Calculated properties

We ran HSE06 ΔSCF on r2SCAN geometries on O_N in wurtzite GaN (P63mc) (charge +1, atom: N with 4 Ga at 1.92 to 1.96 Å, 3.2 Å from the defect) (remark: such values missed their lab check) and found that its N 1s binding energy shift with respect to the pristine bulk is 0.51 eV.
When Al_N in wurtzite AlN (charge +2, atom: N with 5 Al at 1.92 to 2.08 Å, 2.1 Å from the defect) is calculated with HSE06 ΔSCF on r2SCAN geometries (remark: such values missed their lab check), the N 1s binding energy shift with respect to the pristine bulk is 1.90 eV.
When an N atom (in NH2; bonded to 2 H, and to 2 Ru of the surface) of the adsorbed product of the step NH3 → NH2* + H* (NH3 dissociates at a bond to H) on bare Ru(0001) (coverage 0.99 per nm²) is calculated with r2SCAN ΔSCF on r2SCAN+rVV10 geometries (remark: not checked against measurements; the product may have lower forms), the nitrogen 1s core-electron binding energy shift (ΔCEBE) from N bonded to 3 H in gaseous NH3, after addition of the work function of the surface without adsorbate is -2.47 eV, the nitrogen 1s chemical shift (initial-state part, relative to nitrogen bonded to 3 H in NH3 vapour, after adding the work function of the surface without adsorbates) is 2.20 eV and the relaxation contribution to the N 1s chemical shift relative to N bonded to 3 H in the free NH3 molecule, after addition of the adsorbate-free substrate's work function is -4.67 eV.
When an N atom (bonded to 2 C and Hf; accepting an H bond from O) of intact adsorbed Hf(NMe2)4 on amorphous HfO2 surface at a coverage of 6.7 OH per nm² (surface coverage 0.84 nm⁻²) is calculated with r2SCAN ΔSCF on r2SCAN+rVV10 geometries (remark: not checked against measurements; one small patch, and a learned potential made the glass; at best metastable, as a reacted form is lower; a bond of the surface opens), the N 1s CLS vs. the N site with one Hf and 2 C as bonded neighbours in gas-phase TDMAHf is -0.28 eV, the N 1s BE shift due to initial-state effects, relative to N with bonds to 2 C and Hf in Hf(NMe2)4 vapor is 0.60 eV and the final-state relaxation part of the N 1s chemical shift relative to N bonded to 2 C and one Hf in an isolated Hf(NMe2)4 molecule is -0.88 eV.